DFT results

When Al_Hf-V_O in monoclinic hafnia (P2₁/c, No. 14) (charge 0, spin 1/2, on the O site with 3 Hf at a mean 2.08 Å, about C1 symmetry, nucleus: Al with 5 O at 1.84 to 2.05 Å, part of the defect, 4.31 Å from the atom with the most spin) is calculated with DD-PBE0 on HSE06 geometries, the ²⁷Al nuclear quadrupole coupling constant (NQCC) is 8.81 MHz and the atomic spin population (Voronoi partitioning) is 0.067 electrons.

We ran r2SCAN on HSE06 geometries on the point defect Hf_Al in corundum (aluminum oxide) (charge 0, spin 1/2, about C3 symmetry, nucleus: Al with 6 O at 1.84 to 1.97 Å, 3.62 Å from the atom with the most spin, mean of 3 alike) and found that its ²⁷Al nuclear quadrupole coupling constant (NQCC) is 2.27 MHz and its atomic spin population (Voronoi partitioning) is 0.001 electrons.

We ran DD-PBE0 on HSE06 geometries on Al on Ga's site next to interstitial O in beta-Ga2O3 (C2/m) (charge +1, spin 1/2, on the Ga site with 6 O at a mean 2.00 Å, about C1 symmetry, nucleus: Al with 6 O at 1.84 to 1.98 Å, part of the defect, 1.91 Å from the atom with the most spin) and found that its ²⁷Al nuclear quadrupole coupling constant (NQCC) is -2.31 MHz and its atomic spin population (Voronoi partitioning) is 0.000 electrons.

When a vacancy of Al next to interstitial H in wurtzite AlN (P63mc) (charge +1, spin 3/2, about Cs symmetry, nucleus: Al with 4 N at 1.87 to 1.88 Å, 1.88 Å from the atom with the most spin, mean of 2 alike, the lower in isotropic coupling's size of 2 such) is calculated with DFT-HSE06 (remark: a state with opposed spins is lower; the ground state is unsure; the sign means little, as η is near 1), the ²⁷Al nuclear quadrupole coupling constant (NQCC) is -3.17 MHz and the asymmetry of the EFG tensor is 0.95.

When the point defect Al_Si in sinoite (disilicon dinitride oxide) (charge +1, spin 1, about C1 symmetry, nucleus: Al with 1 O at 1.67 Å and 3 N at 1.79 to 1.90 Å, part of the defect, 1.88 Å from the atom with the most spin) is calculated with DFT-HSE06 (remark: the sign means little, as η is near 1), the ²⁷Al nuclear quadrupole coupling constant (NQCC) is -11.8 MHz and the asymmetry of the EFG tensor is 0.90.

We ran DFT-HSE06 on Al_Si-Crᵢ in silicon (Si) (charge +1, spin 2, about Cs symmetry, nucleus: Al with 4 Si at 2.36 to 2.55 Å and 1 Cr at 2.48 Å, part of the defect, 2.48 Å from the atom with the most spin) and found that its ²⁷Al nuclear quadrupole coupling constant (NQCC) is -17.0 MHz, its asymmetry of the EFG tensor is 0.73, its atomic spin population (Voronoi partitioning) is -0.017 electrons, its spin-up minus spin-down s occupation in the atom's PAW sphere is -0.005 electrons, its p-projected spin magnetization within the atom's PAW sphere is -0.016 electrons and its atomic d spin population ρd (PAW sphere) is 0.003 electrons.